Calculated properties

When B2 strontium oxide is calculated with r2SCAN+D3(BJ) (remark: doubtful: it includes the strain energy of another functional's geometry), the ΔE relative to the B1 phase is 362.8 meV atom⁻¹.

When zincblende strontium telluride is calculated with LDA (remark: doubtful: it includes the strain energy of another functional's geometry), the ΔE relative to the B1 phase is 370.6 meV atom⁻¹.

We ran PBEsol+D3(BJ) on CaO (calcium oxide) (Cmcm) and found that its ΔE relative to the B1 phase is 117.1 meV atom⁻¹.

When TiN (P63/mmc) (started as NiAs type) is calculated with HSEsol (remark: doubtful: it includes the strain energy of another functional's geometry), the ΔE relative to the B1 phase is 231.3 meV atom⁻¹.